Computed values

Pt1 Zr1(001) (P4/nmm, #129) by r2SCAN => surface energy per unit area 1.48 J m-2
C49 HfSi2(021) by r2SCAN => surface energy per unit area 1.40 J m-2
Bi2 Tl1(21-30) (P6/mmm, #191) by r2SCAN+rVV10 => surface energy per unit area 0.46 J m-2
C2 N2 Si3 Zn1(001) (P-4m2, #115) by r2SCAN (remark: may be polar) => surface energy per unit area 3.39 J m-2
YIrCuIn (F-43m), (110) surface by r2SCAN => surface energy per unit area 1.07 J m-2
As2 O1 Sr4(103) (I4/mmm, #139) by r2SCAN => surface energy per unit area 0.74 J m-2
O6 Ta1 V2(101) (P42/mnm, #136) by r2SCAN => surface energy per unit area 1.11 J m-2
Cu16 Mg8 Ru1 S8 Se24 Si7(010) (Cm, #8) by r2SCAN => surface energy per unit area 0.60 J m-2
As1 N1 Sn1 Th1(0001) (P-3m1, #164) by r2SCAN+rVV10 => surface energy per unit area 0.28 J m-2
Lu3Al5O12 (Ia-3d), (100) surface by r2SCAN => surface energy per unit area 2.00 J m-2
Mg2 O8 Rh1 Ta1 Ti1(31-1) (C2, #5) by r2SCAN => surface energy per unit area 1.13 J m-2
O1 Sc2 Zr1(021) (Cmmm, #65) by r2SCAN => surface energy per unit area 1.42 J m-2
Ca1 Fe4 P2(100) (P42/mnm, #136) by r2SCAN => surface energy per unit area 1.69 J m-2
Al4 Co1 Cu1 Na2 Si2(001) (I4/mmm, #139) by r2SCAN => surface energy per unit area 0.26 J m-2
Ca2 Ni1 Si3(012) (Fddd, #70), no spin by PBEsol => surface energy per unit area 1.22 J m-2
Ge3 Y4(332) (I-43d, #220) by r2SCAN => surface energy per unit area 1.37 J m-2
Ag2 Au10 Cu21 Pd3(100) (Pmmm, #47) by r2SCAN => surface energy per unit area 1.33 J m-2
Be1 Mg1 O12 P4(110) (C2221, #20) by r2SCAN => surface energy per unit area 0.80 J m-2
As4 Hg1 In4 Se1(11-23) (R3m, #160) by r2SCAN+rVV10 => surface energy per unit area 0.68 J m-2
Ag1 Au1 O2(100) (P21/c, #14) by r2SCAN => surface energy per unit area 1.04 J m-2
InN (F-43m), (110) surface by r2SCAN => surface energy per unit area 1.53 J m-2
Sb1 Te3(10-11) (P-3m1, #164) by r2SCAN+rVV10 => surface energy per unit area 0.30 J m-2
double perovskite Ba2ZnUO6(111) by r2SCAN => surface energy per unit area 0.83 J m-2
LaNi2Ir3 (P6/mmm), (11-20) surface, no spin by PBEsol => surface energy per unit area 2.45 J m-2